DFT results

| Crystal | Symmetry | Case | Method | Remark | Result |
|---|---|---|---|---|---|
| reaction Mo(N(CH3)2)4(g) + 4 (CH3)2NNH2(g) → Mo(s) + 4 CH3NCH2(g) + 8 HCN(g) + 14 H2(g) | - | - | RPBE//rev-vdW-DF2 | this method missed its lab check, putting depositions too far uphill | electronic reaction energy 12.30 eV; reaction free energy with each gas at 1 bar (200 °C) -5.47 eV; reaction free energy with each gas at 1 bar (300 °C) -8.40 eV; reaction free energy with each gas at 1 bar (400 °C) -11.36 eV |
| Si(CH3)(OH)2–OSi(OH)3 + HF2⁻(aq) (Si–O cleavage, low-k SiCOH cluster model) | - | 3 further explicit waters, etchant at 1 mol/L, associative path | PBE0-D3(BJ)/SMD//B3LYP-D4 | this method missed its lab check | Gibbs energy barrier at 25 °C (largest rise from the reactants or any minimum reached first) 54.7 kJ/mol; log10 of the Eyring rate per bond in s⁻¹ (25 °C, 1 mol/L of etchant) 3.2 |
| a-In–Ga–Zn–O with cation ratio In:Ga:Zn = 3:2:1 | - | Zn atom (bonded to 4 O at 1.87 to 2.27 Å), defect-free, quenched sample 2 | r2SCAN with semicore states | such values missed their lab check; a learned potential made the glass; the sign means little, as η is near 1 | quadrupole coupling C_Q of ⁶⁷Zn -36.1 MHz |
| CCHCHCHC* dissociation into CHCHCHC* and C* on Ru(0001) with 3.9 preadsorbed N atoms per nm² | - | 1.02 nm² cell | optB88-vdW//rev-vdW-DF2 | the same calculation in rev-vdW-DF2 missed its lab check on clean surfaces' barriers; the layer rearranges into a higher form than its reference, and a lower one may exist; the search may have missed a lower arrangement of the layer | activation barrier from the adsorbed reactant 1.84 eV; reverse activation barrier from the separately adsorbed products 0.64 eV; energy of the transition state less that on the clean surface, both relative to the gas 1.18 eV |
| amorphous InGaZnO4 of low density (5.53 g/cm³) | - | O atom (neighbours Ga at 1.92 Å (which has 3 O), Zn at 1.99 Å (4 O), Zn at 2.13 Å (4 O), In at 2.25 Å (4 O); 2.93 Å from the defect) at an O vacancy holding one H (charge 0; as H on metal; the missing O was bonded to 2 In and 1 Ga; nearest metals Ga at 1.7 Å, In at 2.6 Å, Ga at 2.9 Å, Zn at 3.2 Å and Ga at 3.5 Å) | r2SCAN meta-GGA | not checked against measurements; a learned potential made the glass; it may ionize in a larger cell; this form is never the stable one in HSE06 | isotropic ¹⁷O hyperfine coupling -103 MHz; principal ¹⁷O hyperfine value (smallest in size) -93.0 MHz; principal ¹⁷O hyperfine value (middle in size) -93.0 MHz; principal ¹⁷O hyperfine value (largest in size) -124 MHz |
| F_i in a supercell of a-Al2O3 between TaN(001) electrode slabs with an added 4.8 O per nm² | - | 2.0 Å from the electrode's outer plane at interface 1, 8.0×10¹³ per cm² | DFT (PBEsol) | one site in one model; another form of the defect shifts it differently; only its sign was checked against measurements | shift of the electron barrier (positive if the effective work function rises) 0.11 eV |
| zinc blende Si0.5Ge0.5 | F-43m, No. 216 | phosphorus substituting for germanium paired with the silicon vacancy, an ordered alloy, charge -1, spin 1, about C3v symmetry, nucleus: P with 3 Si at 2.30 Å, part of the defect, 3.72 Å from the atom with the most spin | HSE06 hybrid DFT | the ground state is unsure; the isotropic part lacks core polarization | principal ³¹P hyperfine value (smallest in size) -10.7 MHz; principal ³¹P hyperfine value (middle in size) -10.8 MHz; principal ³¹P hyperfine value (largest in size) -10.8 MHz |
| α-cristobalite SiO2 (101) with silanol number α_OH = 4.9 nm⁻² (single silanols) | - | C atom (in C10H25HfN2O; bonded to 2 H, N and C; one of 2 alike) of the adsorbed product of the step O-Hf(NEtMe)3* + tBuOH → O-Hf(NEtMe)2(OtBu)* + HNEtMe (earlier: Hf(NEtMe)4 binds at O-H and loses NEtMe as HNEtMe), coverage 0.61 per nm² | r2SCAN on r2SCAN+rVV10 geometries | the product may have lower forms | Bader charge of C (ground state) 0.46 e; Bader charge of C (with the core hole, counting its charge) -0.73 e; adsorbate's gain of Bader electrons with the core hole (which overstates the charge transfer) 0.07; range of the initial-state C 1s shifts over the like atoms (highest less lowest) 0.06 eV |
| N on C's site with added H near the interface of SiO2 on 4H-SiC(11-20) | - | 2.4 Å into the 4H-SiC from interface 1 | TASK | one site in one model; one charge is only metastable; the passivant doesn't stay bonded at the defect; the same calculation in HSE06 missed its lab check | transition level above valence band of 4H-SiC (+1/0) -0.34 eV |
| amorphous Al2O3 surface with an OH density of 7.2 nm⁻² | - | reaction [C6H6N]* + WF6 → F* + [C6H6N]WF5 at a full inhibitor layer of aniline (bound by aniline + OH* → C6H6N* + H2O; 4.5 per nm²), 1.11 nm² cell, gas at 10 Pa | transition-state theory on rev-vdW-DF2//r2SCAN+rVV10 | not checked against measurements; from a constrained structure, not a true saddle; one patch of a glass that a learned potential made; the slab has a lower form; the top may be a constrained point on the way into the layer; with estimated vibrations | log10 of the net rate per site in s⁻¹, ignoring competing reactions (250 °C) -17.5; log10 of the net rate per site in s⁻¹, ignoring competing reactions (400 °C) -13.8; log10 of the net rate per site in s⁻¹, ignoring competing reactions (550 °C) -11.3 |
| gas-phase fragmentation of In(NH2) into atomic indium and NH2 | - | - | r2SCAN-D4//ωB97X-D3(BJ) | not checked against measurements | bond dissociation energy at 0 K 2.93 eV |
| cyclo[C(CH2CH3)CH2CH2CH2CH] adsorbed on Ru/Si-terminated CsCl-type RuSi(110) | - | - | optB88-vdW//rev-vdW-DF2 | the same calculation in rev-vdW-DF2 missed its lab check | adsorption energy (negative if bound) -0.91 eV; formation energy (against CH4(g) and H2(g)) 4.96 eV |
| cubic indium(III) oxide | - | carbon substituting for oxygen paired with the oxygen vacancy, charge 0 | r2SCAN meta-GGA | such values missed their lab check, which had only other elements | initial-state In 3d binding-energy shift from the perfect crystal (one atom 1.8 Å from the defect's centre, the lower in value of 2 sorts there) -0.19 eV; initial-state In 3d binding-energy shift from the perfect crystal (one atom 1.8 Å from the defect's centre, the higher in value of 2 sorts there) 0.01 eV; initial-state In 3d binding-energy shift from the perfect crystal (one atom 3.0 Å from the defect's centre) -0.28 eV; initial-state In 3d binding-energy shift from the perfect crystal (one atom 3.1 Å from the defect's centre) -0.33 eV; initial-state In 3d binding-energy shift from the perfect crystal (one atom 3.3 Å from the defect's centre, the lower in value of 2 sorts there) 0.53 eV; initial-state In 3d binding-energy shift from the perfect crystal (one atom 3.3 Å from the defect's centre, the higher in value of 2 sorts there) 0.65 eV |
| adsorbate-free Rh(111) | - | surface Rh atom (bonded to H and 9 Rh, and to Si of the adsorbate; 0.1 Å above the adsorbate-free surface's top heavy atom; one of 3 alike) beside the adsorbed product of the step SiH3* → SiH2* + H* (earlier: SiH4 dissociates at its bond to H), coverage 1.01 per nm² | r2SCAN ΔSCF on r2SCAN+rVV10 geometries | its lab check passed, but had no case like this; two H had left the Si atom beforehand, which the equation doesn't show; the product may have lower forms | core-level Rh 3d5/2 binding energy (from the Fermi level, calibrated to one measured line) 306.99 eV; core-level Rh 3d5/2 binding-energy shift (relative to the substrate's own line) -0.23 eV; initial-state part of the Rh 3d5/2 shift (relative to the substrate's own line) -0.45 eV; final-state (screening) part of the Rh 3d5/2 shift (relative to the substrate's own line) 0.22 eV |
| gas-phase reaction GaMe2(NHiPr) → GaMe2(NH2) + propene | - | - | transition-state theory on ωB97M-V//PBE0-D3(BJ) | not checked against measurements | log10 of the high-pressure rate constant in s⁻¹ (200 °C) -19.5; log10 of the high-pressure rate constant in s⁻¹ (300 °C) -13.7; log10 of the high-pressure rate constant in s⁻¹ (400 °C) -9.6 |
| gaseous SiBr(NMe2)3⁺ | - | doublet, cation of: bromotris(dimethylamino)silane | ωB97X-D3(BJ) | - | largest N-Si-N angle 111 degrees |
| gaseous SiF(OMe)⁻ | - | doublet, anion of: fluoro(methoxo)silicon | ωB97X-D3(BJ) | the ion is at best metastable | Si-F distance 1.698 Å; Si-O distance 1.724 Å; F-Si-O angle 98 degrees |
| gallium zinc oxide (amorphous, 1 Ga per 5 Zn) | - | Ga atom (bonded to 4 O; 3.78 Å from the defect) at an O vacancy holding one H (charge +1; as H on metal; the missing O was bonded to 4 Zn; nearest metals Zn at 1.8 Å, Zn at 1.9 Å, Zn at 1.9 Å, Zn at 2.7 Å and Ga at 3.8 Å) | r2SCAN meta-GGA | not checked against measurements; a learned potential made the glass; without the cell's charged background, about 0.2 eV higher per unit of positive charge; with the core hole its sign may differ | initial-state Ga 1s binding-energy shift (relative to its element's mean in the defect-free film) 0.21 eV; initial-state Ga 1s binding-energy shift (relative to the same atom without the defect) 0.08 eV |
| hydroxylated β-Ga2O3(010) surface (5.8 terminal OH nm⁻², 5.8 bridging OH nm⁻²) | - | reaction O-H* + AlMe2(OiPr) → O-AlMe(OiPr)* + CH4 (first ligand exchange), 1.37 nm² cell | transition-state theory on HSE06-D3(BJ)//r2SCAN+rVV10 | r2SCAN+rVV10 missed its lab check on barriers | log10 of the rate constant of crossing the barrier in s⁻¹ (from the adsorbed state, 100 °C) 3.4; log10 of the rate constant of crossing the barrier in s⁻¹ (from the adsorbed state, 200 °C) 5.2; log10 of the rate constant of crossing the barrier in s⁻¹ (from the adsorbed state, 300 °C) 6.4; log10 of the rate constant of crossing the barrier in s⁻¹ (from the adsorbed state, 400 °C) 7.2 |
| the gas-phase reaction AlH3 + NH3 → AlH2(NH2) + H2 | - | - | transition-state theory on ωB97M-V//PBE0-D3(BJ) | not checked against measurements; the barrier from the reactants' complex may be much higher | log10 of the rate per molecule in s⁻¹ under 100 Pa of the co-reactant (200 °C) 2.6; log10 of the rate per molecule in s⁻¹ under 100 Pa of the co-reactant (300 °C) 2.8; log10 of the rate per molecule in s⁻¹ under 100 Pa of the co-reactant (400 °C) 2.9 |
| gallium zinc oxide (amorphous, 5 Ga per 1 Zn) | - | O atom (of those within 4 Å) whose 1s level changes most at an O vacancy (charge +2) | HSE06 ΔSCF on r2SCAN geometries | not checked against measurements; a learned potential made the glass; some sites include a lasting rearrangement of the glass | scatter (1σ) of the core-level O 1s binding-energy shift (over 7 sites) 0.60 eV |
| fluorinated wurtzite ZnO(10-10), with 11.9 F per nm² | - | surface Zn atom (bonded to 3 F and O, and to Cl of the adsorbate; 1.4 Å below the adsorbate-free surface's top heavy atom; Zn-F 1.94 to 2.03 Å, Zn-O 2.09 Å, Zn-adsorbate Cl 2.45 Å) beside reacted HfCl4 (split into Cl3Hf (on F, O and Zn) and Cl (on Zn)), coverage 0.75 per nm² | r2SCAN on r2SCAN+rVV10 geometries | the surface is metastable, as it has a lower form; other products may be lower | Bader charge of Zn (ground state) 1.44 e; Bader charge of Zn (with the core hole, counting its charge) 2.04 e |
| β-Si3N4(0001) with 6.0 × 10¹⁴ cm⁻² OH and 6.0 × 10¹⁴ cm⁻² NH | - | reaction OH* + EtOH → OEt* + H2O (EtOH = ethanol), 1.50 nm² cell, gas at 10 Pa | transition-state theory on HSE06-D3(BJ)//r2SCAN+rVV10 | r2SCAN+rVV10 missed its lab check on sticking probabilities; the slab has a lower form | Arrhenius activation energy of the reaction from the adsorbed state (250 °C) 2.14 eV; log10 of the rate constant of the reaction from the adsorbed state in s⁻¹ (250 °C) -8.6; log10 of the reverse rate constant in s⁻¹ (250 °C) -6.3; log10 of the reaction probability per collision (250 °C) -19.2 |
| amorphous In-Ga-Zn oxide (In:Ga:Zn = 5:1:6) | - | Zn atom (bonded to 4 O and 1 H; to 4 O without the defect; 2.21 Å from the defect) at interstitial H (charge -1; as H on metal; nearest metals In at 1.8 Å, Zn at 2.2 Å, Zn at 2.5 Å, Zn at 3.2 Å and In at 3.3 Å) | r2SCAN meta-GGA | such values missed their lab check; a learned potential made the glass; usually not the lowest form at this charge; the sign means little, as η is near 1 | quadrupole coupling C_Q of ⁶⁷Zn 23.5 MHz; field-gradient asymmetry η 0.95 |
| layer of (001)-oriented m-ZrO2 with an amorphous SiO2 underlayer | - | model's 23 O atoms bonded to two Zr and one Si in the amorphous SiO2 in a stack | PBEsol on HSE06 geometries | atoms' shifts narrowly missed their lab check; one small model of the interface; includes this model's interface dipole | mean initial-state O 1s binding-energy shift (relative to the mean line inside the monoclinic ZrO2) 0.09 eV; lowest initial-state O 1s binding-energy shift (relative to the mean line inside the monoclinic ZrO2) -0.32 eV; highest initial-state O 1s binding-energy shift (relative to the mean line inside the monoclinic ZrO2) 0.63 eV |
| [Ni(SO4)(H2O)5] = [Ni(SO4)(OH)(H2O)4]⁻ + H⁺ in aqueous solution | - | ligand, in any protonation state: sulfate | LC-ωPBE-D3(BJ)/SMD//B3LYP-D4 with no outer waters and a literature proton hydration energy | the same calculation in ωB97M-V/SMD missed its lab check; the method's mean absolute error on like measurements is 4.1 log units | pKa at 25 °C 15.1 |
| monolayer PtSe2 on a polar monolayer of α-In2Se3-type Ga2S3 | - | 1×1 on 1×1 cells, the polar layer strained to fit | r2SCAN+rVV10 | not checked against measurements | biaxial strain of the α-In2Se3-type Ga2S3 layer 2.63 %; magnitude of the electrostatic potential step across a lone α-In2Se3-type Ga2S3 layer on this lattice 1.513 V; biaxial strain of the PtSe2 layer 0.00 % |
| antipolar orthorhombic (Pbca) ZrO2 | - | clamped to the polar phase's (111) plane at +3% biaxial strain, in its own lowest orientation | DFT-LDA | not checked against measurements | shortest edge of the pseudocubic cell 5.063 Å; middle edge of the pseudocubic cell 5.086 Å; longest edge of the pseudocubic cell 5.273 Å |
| freestanding (011)-oriented Hf0.5Zr0.5O2 thin film 4 cation layers thick, cut from the ferroelectric orthorhombic Pca2_1 phase | - | polar axis c, Hf and Zr in alternate planes, with 3 H2O taken up on each face and 1 × (H⁺ taken off on the positive face and H⁺ added on the negative face) per 37 Å² cell | r2SCAN+rVV10 | not checked against measurements | mean cation Bader charge in cation layer 1 (counted from the polarization's positive face) 2.67 e; mean cation Bader charge in cation layer 2 (counted from the polarization's positive face) 2.66 e; mean cation Bader charge in cation layer 3 (counted from the polarization's positive face) 2.67 e; mean cation Bader charge in cation layer 4 (counted from the polarization's positive face) 2.66 e |
| HfCl3⁻ formation through loss of neutral O2CH in DEA to gaseous HfCl3(O2CH) | - | - | ωB97M-V//ωB97X-D3(BJ) | not checked against measurements | thermochemical threshold energy at 0 K 4.35 eV |
| fluorosilicate glass (SiOF) with 7 atomic percent fluorine (model composition Si36F8O68) | - | one HCl molecule, at one cell's bottleneck, in a ring of 11 Si and 11 O atoms, centred 2.2 Å from the nearest atom of the undisturbed glass, closest contact H to F 2.31 Å | rev-vdW-DF2 on r2SCAN+rVV10 geometries | not checked against measurements; the glass is a bond-switching model | barrier to permeation (highest point of the easiest path through the glass, relative to the free gas) 0.69 eV; barrier to diffusion (highest point of the easiest path through the glass, relative to the lowest site) 1.06 eV |
| the gas-phase dissociation GeMe3(NC4H8)⁺ → GeMe2(NC4H8)⁺ + CH3 | - | ligand: pyrrolidino | ωB97M-V//ωB97X-D3(BJ) | not checked against measurements | dissociation energy at 0 K 1.89 eV |